DFT results

1. Zr3TiSi4 (Pm), In substituting for Si (site 2 of 4), 1 in 16: MACE-MPA-0 (machine-learned potential) substitution energy 2.12 eV
2. Ga2SeS (P63mc), As substituting for S, under -1.5% of biaxial strain in the (0001) plane, 1 in 8: SCAN (remark: doubtful: it includes the strain energy of another functional's geometry) substitution energy 2.12 eV
3. trigonal Ga6P5As (P3m1), Se substituting for P (Se_P) (site 1 of 5), substituted fraction x = 1/15: r2SCAN (remark: doubtful: it includes the strain energy of another functional's geometry) substitution energy 0.97 eV
4. cubic silver oxide (Pn-3m), P substituting for O (P_O), substituted fraction x = 1/8: PBE (remark: doubtful: it includes the strain energy of another functional's geometry) substitution energy 1.25 eV